wurtzite AlN(0001) capacitor with Hf(0001) electrodes under short-circuit boundary conditions, 8 cation planes thick, hcp Hf strained to fit the film, single domain | PBEsol on r2SCAN+rVV10 geometries (remark: not checked against measurements; an interface reacted) | out-of-plane electric field in the film (negative when opposite to the polarization) 2.3 MV/cm
water-solvated [Nb(C₄H₄O₆)(OH)₃(H₂O)] complex, distorted octahedral, singlet, ligand bound by 1 alcohol O and 1 carboxyl O, protonated at alcohol O and carboxyl O; ligand, in any protonation state: L-tartrate | ωB97M-V/SMD//B3LYP-D4 with no outer waters | Wiberg bond order from Nb to the ligand's alcohol O 0.85 | Nb–ligand Wiberg bond order (carboxyl O donor) 0.47 | Nb–OH Wiberg bond index (min) 0.95 | maximum Nb–OH Wiberg bond index 0.97 | Wiberg bond index between niobium and the aqua ligand 0.25
ordered Hf₀.₅Zr₀.₅O₂ (Cmmm), substitutional C impurity at the O site, 4g site coordinated to 1 Hf and 2 Zr atoms, average bond length 2.10 Å, assuming pure elemental reservoirs | rev-vdW-DF2 with HSE06 band edges (remark: not checked against measurements) | energy of defect formation with the Fermi level at the gap centre 8.85 eV | lowest-formation-energy charge state at midgap 4 e
amorphous GaZnO_x (Ga/Zn = 1/5), Zn atom (neighbours O at 1.98, 2.00 and 2.06 Å; H at 1.67 Å; nearest metal Zn at 2.88 Å; 1.67 Å from the defect) at an O vacancy holding one H (charge -1; as H on metal; the missing O was bonded to 1 Ga and 2 Zn; nearest metals Zn at 1.8 Å, Zn at 2.1 Å, Zn at 2.7 Å, Zn at 2.7 Å and Ga at 2.9 Å) | LAK on r2SCAN geometries (remark: such values missed their lab check; a learned potential made the glass; metals trap two of the electrons, and in HSE06 such forms are almost never as stable as charge +1) | C_Q (e²qQ/h) of ⁶⁷Zn 11.0 MHz | EFG asymmetry parameter η 0.67
N vacancy at the 180° domain wall on (10-10) in wurtzite AlN, IDB* zigzag wall, q = +3, 93 Å² of wall per defect, wall kept planar as it moves | LDA on r2SCAN+rVV10 geometries (remark: not checked against measurements; uncorrected for its images' field, which can attract the wall) | E_a for the wall step through the defect, easier direction 1.977 eV | barrier to the wall stepping through the defect in the less favourable direction 2.980 eV | maximum cumulative energy rise as the domain wall passes the defect, easier direction 3.531 eV | overall energy barrier for the domain wall to pass the defect, harder direction 3.704 eV
substitutional Zn at the Mo site 4.6 Å below the Si-terminated (10-11) surface of hexagonal MoSi₂ | rev-vdW-DF2 | z(Zn) − z(top atoms of clean surface) -4.53 Å | Zn displacement from the ideal lattice site 0.05 Å | closest zinc–silicon contact distance 2.59 Å | closest zinc–molybdenum contact distance 3.09 Å | AIM atomic charge q_Zn 0.28 e | maximum displacement of the host atoms 0.17 Å
the reaction Rh(EtCp)* + O* → Rh(cyclo[C(CHCH3)CHCHCHCH])* + OH* on Rh(211) | RPBE//rev-vdW-DF2 (remark: this method puts whole depositions too far uphill) | reaction energy at infinite separation of the adsorbed species -0.27 eV
monoclinic zirconium dioxide, O vacancy, charge +1, spin 1/2, on the O site with 3 Zr at a mean 2.09 Å, about C1 symmetry, nucleus: O with 4 Zr at 2.12 to 2.36 Å, 4.43 Å from the atom with the most spin | DD-PBE0 on HSE06 geometries | a_iso(¹⁷O) -6.18 MHz | ¹⁷O dipolar hyperfine coupling T (A∥ = a_iso + 2T) -3.69 MHz | ¹⁷O quadrupolar coupling constant C_Q -0.64 MHz | N↑ − N↓ in the atom's Voronoi cell 0.061 electrons